First-principles data

formula & space group & system & functional & remark & m$_{e}$* [m0] & experiment \\
\hline
Cd$_{6}$S$_{5}$Se & P3m1 & - & AM05 & - & 0.10 & - \\
delafossite ScCuO$_{2}$ & R$\bar{3}$m & - & PBEsol & - & 0.66 & - \\
double perovskite Cs$_{2}$AgInBr$_{6}$ & - & - & PBE+D3 & doubtful: the gap is so narrow that the bands may be inverted & 0.16 & - \\
InYAl$_{2}$N$_{4}$ (indium yttrium aluminum nitride) & P3m1 & - & revPBE & - & 0.22 & - \\
CaCdMo2O8 & I-4 & - & PBEsol & - & 1.12 & - \\
scheelite-type AgTcO$_{4}$ & - & +1% uniaxial strain along [001] & optB88-vdW & - & 1.06 & - \\
SnGe$_{2}$SiO$_{8}$ & C2/m & +3% biaxial strain in the (001) plane & r2SCAN+D3(BJ) & - & 0.27 & - \\
GeSi$_{2}$O$_{6}$ & C222 & +1% uniaxial strain along [001] & LDA & - & 0.54 & - \\
HfGe$_{2}$Si$_{3}$N$_{8}$ & C2 & -3% biaxial strain in the (001) plane & r2SCAN & - & 0.46 & - \\
Al$_{2}$S$_{3}$ (aluminum sulfide) & Cc & - & rev-vdW-DF2 & doubtful & 0.30 & - \\
ZrGeO$_{4}$ & I$\bar{4}$m2 & - & PBE & - & 0.62 & - \\
TiO2(B) & C2/m & +1.2% biaxial strain in the (010) plane & optB88-vdW & - & 1.90 & unstrained TiO2 (anatase, I41/amd): electron mass = 1 m_e (single crystal) \\
Mg$_{2}$TiSnO$_{6}$ (magnesium titanium tin oxide) & R3 & - & LDA+U & - & 0.65 & - \\
Cs2ZrBr3I3 & R3m & +3% biaxial strain in the (0001) plane & PBEsol & doubtful & 1.35 & - \\
WMo3S6Se2 & P-6m2 & +2.25% uniaxial strain along [11-20], other dimensions held & GFN1-xTB (tight binding) & - & 0.79 & - \\
Ge$_{5}$SiN$_{8}$ & Pm & -1% biaxial strain in the (100) plane & PBEsol & - & 0.30 & - \\
SiPS$_{3}$ & Pc & - & r2SCAN+rVV10 & - & 0.69 & - \\
MgSn2ZnO4 & P4mm & - & PBE+D3(BJ) & - & 0.38 & - \\
cesium sodium aluminum chloride (Cs₂NaAlCl₆) & Fm-3m, No. 225 & - & PBEsol & - & 0.43 & - \\
ScCu$_{3}$Se$_{3}$ (scandium copper selenide) & R$\bar{3}$ & - & LDA & doubtful: the result may owe much to the strain of another method's geometry & 0.22 & - \\
SnSi$_{2}$O$_{6}$ & C2 & -0.75% biaxial strain in the (001) plane & PBE & - & 0.64 & - \\
YScGaN$_{3}$ (yttrium scandium gallium nitride) & P3m1 & - & PBE & - & 0.36 & - \\
K2Zn3P2Br2 & Ima2 & +1.5% shear strain between [001] and [100] & RPBE & - & 0.29 & - \\
YSc$_{4}$AlN$_{6}$ (yttrium scandium aluminum nitride) & Cm & - & r2SCAN & doubtful & 0.28 & - \\
Na3Li3Cl4I2 & P2/m & +3% biaxial strain in the (100) plane & PBEsol & - & 0.40 & - \\
TaNb2VO10 & Pm & at 1.5 GPa & PBE & - & 1.38 & - \\
Cs$_{6}$OCl$_{4}$ & R$\bar{3}$c & - & PBEsol & - & 0.39 & - \\
Cs$_{2}$CdPbBr$_{6}$ (cesium cadmium lead bromide) & Fm$\bar{3}$m & +2% biaxial strain in the (001) plane & PBE & - & 0.27 & - \\
GeSi$_{5}$N$_{8}$ & Pm & +1.5% biaxial strain in the (001) plane & GFN1-xTB (tight binding) & - & 0.96 & - \\
InGa2Al2Sb5 & Imm2 & - & SCAN & - & 0.04 & - \\
NaAlTe$_{2}$ (sodium aluminum telluride) & I4/mcm & +4.5% uniaxial strain along [100], other dimensions held & PBE+D4 & - & 0.29 & - \\
GeSiN$_{2}$O & P2$_{1}$ & +2.4% biaxial strain in the (001) plane, other dimensions held & PBE & - & 0.41 & - \\